With DFT-HSE06, we obtain for Os on the Al site in corundum (alumina) (charge +3, spin 1, about C1 symmetry, nucleus: O with 1 Os at 1.84 Å and 3 Al at 1.94 to 2.19 Å, 1.84 Å from the atom with the most spin) a Fermi contact hyperfine coupling a_iso of ¹⁷O of -3.82 MHz, a ¹⁷O anisotropic HFCC A_aniso (A∥ = A_iso + 2A_aniso) of -10.7 MHz, a nuclear quadrupole coupling constant of ¹⁷O of 3.53 MHz, an EFG asymmetry (V_xx − V_yy)/V_zz of 0.78, a Voronoi spin population of the atom of 0.120 electrons and an atomic s spin population ρ_s (PAW sphere) of 0.001 electrons.